Crystal	Symmetry	Method	Result
AuSbP2O8	No. 12	r²SCAN + spin-orbit coupling	valence spin splitting 0.00 meV; valence spin splitting coefficient α 0.00 eV Å; conduction spin splitting 0.00 meV; conduction spin splitting coefficient α 0.00 eV Å
TiGaTl2Br6	No. 2	r²SCAN+U+rVV10	electron mass (at 7° from a) 1.4 m_e; electron mass (at 21° from the normal to the ab plane) 6.1 m_e
Y2As4O9	No. 2	r2SCAN	electron mass (at 26° from the normal to the bc plane) 1.1 m_e; electron mass (at 8° from the normal to the ab plane) 3.2 m_e; electron mass (at 14° from b) 3.6 m_e
Ga2MnSe2S2	No. 1	r2SCAN	shear modulus 22.7 GPa; Young's modulus 57.6 GPa; Poisson ratio 0.27; density 4.20 g/cm³; hydrostatic bulk modulus 41.2 GPa; universal anisotropy index 1.1
Ag3Tb2CsSe5	No. 63	r²SCAN+rVV10	band centre from the valence band top (filled shells, Se 4p) -2.59 eV
AgCoSe2O8	No. 12	r²SCAN+U	mean Bader charge (Ag) 1.14 e; mean Bader charge (Co) 1.55 e; mean Bader charge (Se) 2.96 e; mean Bader charge (O) -1.08 e
SnTi3	No. 139	r2SCAN	plasma frequency 2.34 eV; rms Fermi velocity 2.47 ×10⁵ m/s; resistivity times mean free path 23.1 ×10⁻¹⁶ Ω m²; lowest plasma frequency 1.77 eV; highest plasma frequency 2.58 eV; resistivity times mean free path along best axis 19.4 ×10⁻¹⁶ Ω m²
NpAuBaO6	No. 5	r2SCAN	nearest neighbours (Np–O) 1.88 Å; nearest neighbours (Au–O) 1.98 Å; nearest neighbours (Ba–O) 2.64 Å
C12H8B2I2	C2/m	HSE06	calculated least direct gap 2.48 eV; calculated band gap with spin-orbit coupling 2.24 eV; calculated least direct gap with spin-orbit coupling 2.37 eV
Pt2YbSi	No. 62	r2SCAN	resistivity times mean free path along worst axis 44.3 ×10⁻¹⁶ Ω m²
Pt4MgCa2Si3	No. 115	r2SCAN	elastic constant (C11) 159 GPa; elastic constant (C12) 88.0 GPa; elastic constant (C13) 114 GPa; elastic constant (C33) 178 GPa; elastic constant (C44) 48.1 GPa; elastic constant (C66) 4.4 GPa
PtNi8Si4B2	No. 121	r2SCAN	states at the Fermi level 0.34 per eV per atom